DFT results

HfNb₂N (P4/nmm), (001) biaxial strain, ε = +1% by PET-MAD-S 1.6 (machine-learned potential) -> frequency of the lowest Γ-point optical mode (negative values denote imaginary frequencies) 66.40 cm⁻¹